DFT results

Compound  Case  Method  Remark  log10(k_des/s⁻¹) at 200 °C  log10(k_des/s⁻¹) at 300 °C  log10(k_des/s⁻¹) at 400 °C
CpH adsorbed on Al-terminated θ-CuAl2(001)  -  detailed balance with unit sticking on r2SCAN+rVV10//rev-vdW-DF2  the same calculation in rev-vdW-DF2 missed its lab check on binding energies  0.1  3.2  5.3
Hacac/Mo(111) adsorption system  Hacac: acetylacetone (enol)  detailed balance with unit sticking on rev-vdW-DF2  this method missed its lab check on binding energies  -7.4  -2.8  0.4
HCl adsorbed on δ-Ni₂Si(100) (b < a < c setting) with Ni termination  -  detailed balance with unit sticking on rev-vdW-DF2  this method missed its lab check on binding energies; some starts fell apart, so it may be short-lived  9.5  10.2  10.7
SiO adsorbed on Ru/Si-terminated CsCl-type RuSi(110)  -  detailed balance with unit sticking on r2SCAN+rVV10//rev-vdW-DF2  the same calculation in rev-vdW-DF2 missed its lab check on binding energies; a pose that displaces a surface atom is lower  -8.3  -4.2  -1.3
CH3CCH adsorbed on W(110)  -  detailed balance with unit sticking on RPBE//rev-vdW-DF2  the same calculation in rev-vdW-DF2 missed its lab check on binding energies  -19.2  -12.8  -8.3
MoF₆ adsorbed on the Si-terminated (101̄1) surface of hexagonal MoSi₂  -  detailed balance with unit sticking on RPBE//rev-vdW-DF2  the same calculation in rev-vdW-DF2 missed its lab check on binding energies; the surface itself rearranges  5.7  7.3  8.4
CH₃NCH₂* on Ir(111)  -  detailed balance with unit sticking on r2SCAN+rVV10//rev-vdW-DF2  the same calculation in rev-vdW-DF2 missed its lab check on binding energies  -5.0  -0.9  1.9
NO adsorbed on the Al/Co-terminated CoAl(110) surface  -  detailed balance with unit sticking on rev-vdW-DF2  this method missed its lab check on binding energies  -11.8  -6.9  -3.4
SiH₃N(CH₃)₂ adsorbed on the (131) surface of C54-phase TiSi₂ with mixed Si/Ti termination (lattice parameters a < b < c)  -  detailed balance with unit sticking on r2SCAN+rVV10//rev-vdW-DF2  the same calculation in rev-vdW-DF2 missed its lab check on binding energies; some starts fell apart, so it may be short-lived  -2.0  1.6  4.0
Al(N(CH₃)₂)I2 adsorbed on Al/Sc-terminated Al₃Sc(111)  -  detailed balance with unit sticking on RPBE//rev-vdW-DF2  the same calculation in rev-vdW-DF2 missed its lab check on binding energies  8.4  10.0  11.1
adsorbed Al(CH₃CH(CH₂)CH₃)Cl₂ on the Al-terminated (110) facet of Al₃Ti  -  detailed balance with unit sticking on RPBE//rev-vdW-DF2  the same calculation in rev-vdW-DF2 missed its lab check on binding energies  10.4  11.7  12.6
MeCpH adsorbed on Ru(0001)  MeCpH: 1-methylcyclopentadiene  detailed balance with unit sticking on optB88-vdW//rev-vdW-DF2  the same calculation in rev-vdW-DF2 missed its lab check on binding energies  -5.4  -1.2  1.7
AlH2Cp adsorbed on Al-terminated Al3Ta(110)  -  detailed balance with unit sticking on rev-vdW-DF2  this method missed its lab check on binding energies  -7.7  -3.2  -0.1
tmeda adsorbed on Ni(111)  tmeda: tetramethylethylenediamine  detailed balance with unit sticking on r2SCAN+rVV10//rev-vdW-DF2  the same calculation in rev-vdW-DF2 missed its lab check on binding energies  -0.4  3.0  5.3
N₂* on Rh(211)  -  detailed balance with unit sticking on r2SCAN+rVV10//rev-vdW-DF2  the same calculation in rev-vdW-DF2 missed its lab check on binding energies; the slab's lower magnetic state isn't used  5.6  7.2  8.3
SiH₄* on Co(0001)  -  detailed balance with unit sticking on RPBE//rev-vdW-DF2  the same calculation in rev-vdW-DF2 missed its lab check on binding energies; some starts fell apart, so it may be short-lived  3.6  5.5  6.8
NiI2 adsorbed on Si-terminated NiSi2(111)  -  detailed balance with unit sticking on optB88-vdW//rev-vdW-DF2  the same calculation in rev-vdW-DF2 missed its lab check on binding energies  -19.9  -13.4  -8.9
SiH₃F adsorbate on Mo₃Si(110), Si-terminated  -  detailed balance with unit sticking on rev-vdW-DF2  this method missed its lab check on binding energies  0.8  3.6  5.5
CH₃NH₂ adsorbate on RuAl(100), Al-terminated  -  detailed balance with unit sticking on RPBE//rev-vdW-DF2  the same calculation in rev-vdW-DF2 missed its lab check on binding energies; the program warned about an electronic state  10.9  11.8  12.5
Al(C2H5)2F adsorbed on Al-terminated γ-TiAl(110)  -  detailed balance with unit sticking on r2SCAN+rVV10//rev-vdW-DF2  the same calculation in rev-vdW-DF2 missed its lab check on binding energies; the slab's lower magnetic state isn't used  -0.5  2.8  5.1
CH3N(CH3)CH2C(CH3)O adsorbed on Ni/Si-terminated NiSi(010) (axes b < a < c)  -  detailed balance with unit sticking on optB88-vdW//rev-vdW-DF2  the same calculation in rev-vdW-DF2 missed its lab check on binding energies  -9.9  -4.6  -0.8
CH₃NCH₂ adsorbed on the Co/Si-terminated CoSi(100) surface  -  detailed balance with unit sticking on r2SCAN+rVV10//rev-vdW-DF2  the same calculation in rev-vdW-DF2 missed its lab check on binding energies; the slab's lower magnetic state isn't used  -3.5  0.2  2.8
CH₃NCNCH₃ adsorbate on CoSi₂(111), Si-terminated  -  detailed balance with unit sticking on r2SCAN+rVV10//rev-vdW-DF2  the same calculation in rev-vdW-DF2 missed its lab check on binding energies  -10.4  -5.4  -1.8
SiBrCl₃ adsorbate on the silicon-terminated (112) face of tetragonal-phase WSi₂  -  detailed balance with unit sticking on r2SCAN+rVV10//rev-vdW-DF2  the same calculation in rev-vdW-DF2 missed its lab check on binding energies  12.2  12.9  13.3
CH₂NH/PtSi(011), Si-terminated, axes b < a < c  -  detailed balance with unit sticking on RPBE//rev-vdW-DF2  the same calculation in rev-vdW-DF2 missed its lab check on binding energies  2.4  4.9  6.7
AlHCl2 adsorbed on Al/Ni-terminated NiAl(110)  -  detailed balance with unit sticking on RPBE//rev-vdW-DF2  the same calculation in rev-vdW-DF2 missed its lab check on binding energies  5.0  7.0  8.3